Simulation summary

| Formula | Symmetry | System | Theory | Remark | Result |
|---|---|---|---|---|---|
| Pbcn-phase HfO2 with Mg and W substituting 6.25% and 6.25% of the cations, respectively | - | zero stress, one Hf28Mg2W2O64 special quasirandom structure (SQS) | r2SCAN+rVV10 | not checked against measurements | computed band gap (counting any defect levels) 3.26 eV |
| interstitial carbon near the interface between nitrided SiO2 and 4H-SiC(11-20) | - | 0.1 Å into amorphous SiO2 from interface 2, bonded to 1 H + 1 N + 1 Si at charge +2 and to 1 O + 2 Si at charge -2 | HSE06 | one site in one model; one charge is only metastable; includes a wider rearrangement of the stack; its rebonding leaves an atom further out short of a bond; not converged with the cell's size; this method missed its lab check | vertical level above valence band of 4H-SiC (charge -1 to -2) 3.69 eV; relaxation energy after the vertical transition (charge -1 to -2) 0.46 eV; vertical level above valence band of 4H-SiC (charge -2 to -1) 2.38 eV; relaxation energy after the vertical transition (charge -2 to -1) 0.85 eV; mass-weighted displacement ΔQ between the charge states (-1/-2) 1.2 amu^½ Å |
| diamond cubic Si | No. 227 | substitutional tin atom neighboring a substitutional selenium atom (Sn_{Si}–Se_{Si}), lowest formation energy configuration for each q | DD-r2SCAN | - | transition level above valence band (+2/+1) 0.50 eV; pressure coefficient of the transition level's height above the valence band (+2/+1) -3 meV/GPa; pressure coefficient of the transition level's depth below the conduction band (+2/+1) -14 meV/GPa |
| amorphous oxide with a metal composition of In:Ga:Zn = 3:1:1 | - | O atom (bonded to 2 In and 1 Ga; 3.15 Å from the defect) at interstitial H (charge -1; as a hydroxyl; nearest metals Ga at 2.4 Å, In at 2.5 Å, In at 2.6 Å, Ga at 2.9 Å and In at 3.1 Å) | r2SCAN | such values missed their lab check; a learned potential made the glass; it may ionize in a larger cell; metals trap two of the electrons, and in HSE06 such forms are almost never as stable as charge +1; includes a lasting rearrangement of the glass | quadrupole coupling C_Q of ¹⁷O 3.81 MHz; field-gradient asymmetry η 0.84 |
| SiO2(101) (α-cristobalite, 4.9 single silanols/nm²) | - | reaction O-SiH2Me* + H2O → O-SiHMe(OH)* + H2 (co-reactant's ligand exchange; following O-H* + SiH3Me → O-SiH2Me* + H2; the grafted Si is bonded to one O of the surface), cell area 1.63 nm² | transition-state theory on RPBE//r2SCAN+rVV10 | r2SCAN+rVV10 missed its lab check on barriers | log10 of the rate of crossing the barrier in s⁻¹ (from the gas at 1 Torr, per free site, 100 °C) -15.0; log10 of the rate of crossing the barrier in s⁻¹ (from the gas at 1 Torr, per free site, 200 °C) -11.9; log10 of the rate of crossing the barrier in s⁻¹ (from the gas at 1 Torr, per free site, 300 °C) -9.9; log10 of the rate of crossing the barrier in s⁻¹ (from the gas at 1 Torr, per free site, 400 °C) -8.4; log10 of the rate constant of crossing the barrier in s⁻¹ (from the adsorbed state, 100 °C) -7.5; log10 of the rate constant of crossing the barrier in s⁻¹ (from the adsorbed state, 200 °C) -3.9 |
| amorphous SiO2 on amorphous InGaZnO4 | - | Si atom (bonded to 5 O at 1.69 to 1.79 Å; bonded to the added O; 2.1 Å into the amorphous SiO2 from the interface) at interstitial O (charge -2; 1.6 Å into the amorphous SiO2 from the interface) in a stack | HSE06 ΔSCF | atoms' shifts narrowly missed their lab check; one small model of the interface; includes a wider rearrangement of the stack; atoms move off their sites; the frozen core made Si's shifts 12% too large in test molecules | core-level Si 2p binding-energy shift (relative to the same atom without the defect) -1.44 eV |
| 4H-SiC slab with a bare (11-20) face | - | N atom (bonded to 2 C and Si, and to Si of the surface) of intact adsorbed SiMe3(NMe2), surface concentration Γ = 0.93 nm⁻² | r2SCAN+rVV10 | at best metastable, as a reacted form is lower | bond length N-C 1.50 Å; bond length N-Si 1.89 Å; bond length N-Si (to the surface) 1.99 Å; height above the adsorbate-free surface's top heavy atom 1.9 Å |
| AlN | P63mc | interstitial Na at the threading mixed (a+c) dislocation, Burgers vector 1/3⟨11-23⟩, line along [0001], glide plane (1-100), lowest core structure found, one defect per 10.0 Å of line | HSE06 on r2SCAN geometries | the same calculation in r2SCAN missed its lab check in Si; the core shifts or is rebuilt, so it depends on the defects' spacing; may not be converged with the cell's size | binding energy to the dislocation (positive if they attract, charge +1) 3.77 eV; binding energy to the dislocation (positive if they attract, charge -1) 8.24 eV |